Calculated properties

compound; symmetry; method; result
tetragonal ZrZn₂Ga; P4/mmm; r2SCAN meta-GGA; "mean Bader charge (Zr) 1.32 e; mean Bader charge (Zn) -0.36 e; mean Bader charge (Ga) -0.61 e"
monoclinic CaAl₄Si₂O₁₁; Cc; r2SCAN meta-GGA; "mean Bader charge (Ca) 1.64 e; mean Bader charge (Al) 2.59 e; mean Bader charge (Si) 3.32 e; mean Bader charge (O) -1.69 e"
triclinic AgCu₂RuF₈; P1̄; r2SCAN+U; "mean Bader charge (Ag) 0.83 e; mean Bader charge (Cu) 1.39 e; mean Bader charge (Ru) 1.89 e; mean Bader charge (F) -0.69 e"
SrCa2LaTe4; P2/m; r2SCAN+rVV10; "mean Bader charge (Sr) 1.43 e; mean Bader charge (Ca) 1.45 e; mean Bader charge (La) 1.60 e; mean Bader charge (Te) -1.48 e"